{"formula": "Ag-Au-In compound Ag5Au4In", "sg": "C2/m", "xc": "DFT-r2SCAN", "unscreened plasma energy of free electrons [eV]": 7.54, "least unscreened plasma energy over polarisations [eV]": 6.95, "plasmonic quality −ε1/ε2 at 633 nm": 2.8, "sunlight absorbed by an opaque piece [%]": 17, "daylight through a 10 nm film [%]": 45, "width of hyperbolic range [eV]": 0.00}
{"formula": "Ra2MnNbO6 (radium manganese niobium oxide)", "sg": "I4/mmm", "xc": "r²SCAN+U shifted to the HSE06 gap", "refractive index at long wavelengths": 2.20, "electronic permittivity": 4.85, "refractive index at 589 nm": 2.28, "birefringence at long wavelengths": 0.122, "birefringence at 589 nm": 0.164, "Abbe number": 18}